Computed values

Task: estimate the LDA result for a neutral missing Nb atom (4-fold site) in triclinic Nb2W2S7Te (P1) (calculated in a cell of 24 atoms).
Answer: DOS within ~0.4 eV of E_F 0.383 states/eV per atom

Task: estimate the HSE result for the (100) surface of tetragonal RbLi2F3 (I4/mmm) (5.8 Å thick).
Answer: ionization potential 8.20 eV

Q: What does GGA-PBEsol give for the (010) surface of orthorhombic Hf2ZrTiN2 (Amm2) (15.0 Å thick)?
A: The DOS within ~0.2 eV of E_F is 0.708 states/eV per atom.

Task: estimate the GGA-PBEsol result for the (110) surface of tetragonal ScHfAu4 (P4/mmm) (7.5 Å thick).
Answer: WF 4.47 eV

Q: What does PET-OMat-S (machine-learned potential) give for the (010) surface of monoclinic InAl2As3 (Cc) (6.2 Å thick)?
A: The surface energy γ is 0.62 J m⁻².

Task: estimate the optB88-vdW result for a neutral Ag-on-Hf antisite in HfAgZn (P4/nmm) (24-atom cell).
Answer: DOS within ~0.4 eV of E_F 0.541 states/eV per atom

Task: estimate the optB88-vdW result for neutral Nb on the Y site in tetragonal YNbSn (P4/nmm) (24-atom host supercell, chemical potentials taken from the elemental phases) (remark: doubtful: it includes the strain energy of another functional's geometry).
Answer: formation energy 1.67 eV

Q: What does HSE give for the (11-20) surface of trigonal Al4PAsSb2 (P3m1) (4.1 Å thick)?
A: The calculated min. direct gap is 2.518 eV.